First-principles data

| compound | space group | system | functional | remark | result |
|---|---|---|---|---|---|
| the reaction SiI3CH2CHCH2* → CH2CHCH2* + SiI3* on Si-terminated NiSi2(111) | - | - | RPBE//rev-vdW-DF2 | only an estimate, as no saddle converged | TS energy vs. gas-phase reactant 1.07 eV |
| activated complex for oxygen diffusion into the aluminum-terminated (110) face of Al3Ti | - | 1.4 O atoms per nm², between the lowest-energy site up to 2.15 Å below the surface and the lowest-energy site 2.15–5 Å below it | rev-vdW-DF2 | - | wavenumber ν̃ of the lower of two localised O modes across the path in a static lattice 494 1/cm; ν_⊥(O) (higher of two modes perpendicular to the path, fixed host) 545 1/cm |
| non-crystalline Al2O3 with 7.2 surface OH groups per square nanometer | - | hexafluoroacetylacetone (enol) adsorbed, lateral cell area 1.11 nm², under 10 Pa of gas | transition-state theory on HSE06-D3(BJ)//r²SCAN+rVV10 | not checked against measurements; one patch of a glass that a learned potential made; the slab has a lower form | log10 θ_eq of the intact molecule at 250 °C, neglecting reactions -3.9 |
| reaction Ru(CH2CHCH2)2(cod)* + H* → Ru(CH2CHCH2)(cod)* + CH3CHCH2* on Ru(0001) | - | cod: 1,5-cyclooctadiene | r²SCAN+rVV10//rev-vdW-DF2 | the same calculation in rev-vdW-DF2 missed its lab check | activation barrier with respect to the separately adsorbed reactants 1.32 eV |
| D022 Al3Nb | I4/mmm | Al3Ti-type (D0_22), no grain boundaries, completely diffuse surface scattering, orientation average | PBEsol + a Boltzmann size-effect model | not checked against measurements; its bulk resistivity comes from a calculation that missed its lab check | electrical resistivity as a 5 nm thin film at 295 K 90.6 μΩ-cm; electrical resistivity as a 10 nm thin film at 295 K 60.0 μΩ-cm; electrical resistivity as a 20 nm thin film at 295 K 42.5 μΩ-cm; electrical resistivity as a 50 nm thin film at 295 K 30.4 μΩ-cm |
| InGaZnO4 (amorphous) | - | O atom (neighbours Ga at 1.90 Å (which has 4 O), In at 2.12 Å (5 O), In at 2.30 Å (5 O), In at 2.59 Å (6 O); 3.93 Å from the defect) at an O vacancy (charge +2; the missing O was bonded to 1 In, 1 Ga and 1 Zn; nearest metals In at 2.2 Å, Ga at 2.4 Å, Zn at 2.7 Å, Zn at 2.8 Å and In at 3.2 Å), broadened by 1 eV, energy scale aligned to the experimental peak of ZnO | r²SCAN with a full core hole | such values missed their lab check; a learned potential made the glass | E_onset (O K-edge, σ = 0.25 Mb) 531.96 eV; centroid energy of the O K-edge absorption spectrum between 528 and 548 eV 538.04 eV; O K-edge XANES peak energy (peak 1 of 2) 533.4 eV; energy of the 2nd of 2 maxima in the oxygen K-edge X-ray absorption spectrum 535.9 eV |
| amorphous oxide with a metal composition of In:Ga:Zn = 2:2:1 | - | O atom (bonded to 2 In and 1 Ga; 3.41 Å from the defect) at interstitial H (charge -1; as a hydroxyl; nearest metals Ga at 2.4 Å, Zn at 2.4 Å, Ga at 2.6 Å, In at 2.8 Å and Zn at 2.9 Å) | LAK on r²SCAN geometries | such values missed their lab check; a learned potential made the glass; it may ionize in a larger cell; metals trap two of the electrons, and in HSE06 such forms are almost never as stable as charge +1 | C_Q (e²qQ/h) of ¹⁷O 5.04 MHz |
| amorphous oxide with a metal composition of In:Ga:Zn = 2:1:2 | - | Zn atom (bonded to 5 O; to 4 O without the defect; 3.04 Å from the defect) at interstitial H (charge -1; as a hydroxyl; nearest metals Ga at 2.5 Å, Ga at 2.6 Å, Zn at 2.7 Å, Zn at 2.7 Å and Zn at 3.0 Å) | LAK on r²SCAN geometries | such values missed their lab check; a learned potential made the glass; it may ionize in a larger cell; metals trap two of the electrons, and in HSE06 such forms are almost never as stable as charge +1; includes a lasting rearrangement of the glass | ⁶⁷Zn NMR quadrupolar coupling parameter C_Q -23.6 MHz |
| the reaction Mo(CH3)Cl3* → MoCl3* + CH3* on Mo(110) | - | - | harmonic transition-state theory on r²SCAN+rVV10//rev-vdW-DF2 | the same calculation in rev-vdW-DF2 missed its lab check on barriers; a bond is so stretched that an adsorbate may be little more than its pieces; further bonds break past the saddle | log10 k_f(200 °C) in s⁻¹ 11.5; log10 k_f(300 °C) in s⁻¹ 11.9; log10 k_f(400 °C) in s⁻¹ 12.1 |
| non-crystalline SiO2 carrying 4.1 OH per nm² of surface | - | B atom (bonded to 3 H, and to O of the surface) of intact adsorbed BH3, adsorbed at a surface density of 0.69 × 10¹⁴ per cm² | PBEsol ΔSCF on r²SCAN+rVV10 geometries | its lab check passed, but had no case like this; one small patch, and a learned potential made the glass; the surface is metastable, as it has a lower form; at best metastable, as a reacted form is lower | B 1s core-electron binding energy (CEBE) from the adsorbate-free substrate's vacuum level on a scale anchored to one measured line 194.77 eV |
| (100) silicon with a 2×1 dimer reconstruction and every dimer atom singly F-terminated | - | etch step (*Si)2(*SiF)Si• + FNO(g) → (*Si)2(*SiF)SiF + NO(g) (the dangling bond taking F from FNO), lateral cell size: 1.18 nm² | rev-vdW-DF2//r²SCAN+rVV10 | not checked against measurements; other bonds change too | reaction energy ΔE_r (free reactants → free products) -2.49 eV; relative energy of the adsorbed product state (separated reactants = 0) -3.55 eV; desorption energy E_des of the volatile product 1.07 eV |
| clean (100)-oriented TiN surface | - | Mo(C6H6)2 adsorbed on a full inhibitor layer of acetylacetone (enol) (bound by Hacac → C5H7O2* + ½ H2; 3.4 per nm²), 1.78 nm² periodic slab model | transition-state theory on r²SCAN+rVV10 | not checked against measurements; a structure isn't fully relaxed; its electronic state is in doubt; with estimated vibrations | k_B T² d ln k_des/dT for molecular desorption at 250 °C 0.49 eV; log10 of the attempt frequency for molecular desorption in s⁻¹ at 250 °C 16.4; log10 of the molecular desorption rate constant in s⁻¹ at 150 °C 10.6; log10 of the molecular desorption rate constant in s⁻¹ at 250 °C 11.7; log10 of the molecular desorption rate constant in s⁻¹ at 350 °C 12.5 |
| SiC (4H polytype, (0001) surface, each top Si singly H-terminated) | - | etch step (*C)3SiH + HF(g) → (*C)2SiHF + *CH (HF breaking the Si-C back bond), lateral cell size: 0.98 nm² | r²SCAN+rVV10 | on the hexagonally stacked one of this polytype's two terraces | length of the newly formed Si–F bond in the product 1.61 Å; length of the newly formed C–H bond in the product 1.08 Å |
| the aqueous cleavage of the Si-N bond of Si(NHSiH3)(NH2)2-NH2 (a cluster model of silicon nitride) by HF | - | 3 further explicit waters, etchant at 1 mol/L, an alternative to the lowest path found, associative path | PBE0-D3(BJ)/SMD//B3LYP-D4 | this method missed its lab check; ωB97M-V's Si-N barriers are far below those from measured etch rates | Gibbs free energy of activation ΔG‡ at 25 °C for the greatest climb from the reactants or any previously reached minimum 23.8 kJ/mol |
| Al2La | Fd-3m | interstitial carbon atom (C_i) | RPBE | not checked against measurements | ΔE_f relative to the most stable C site (Al-rich limit set by E_f = 0 for a native defect) 0.34 eV; ΔE_f relative to the most stable C site (La-rich limit set by E_f = 0 for a native defect) 0.00 eV; formation energy relative to the most stable C site, at the midpoint of the chemical potential range 0.00 eV |
| Pd(111) with one top-layer Pd atom replaced by Pt | - | - | BEEF-vdW on rescaled rev-vdW-DF2 geometries | the same calculation in rev-vdW-DF2 missed its lab check on pure metals | reaction energy ΔE for host + Pt(s) → Pt-substituted host + Pd(s) 0.04 eV; energy change on moving the impurity to this site from an equivalent site 4.5 Å below the surface 0.11 eV |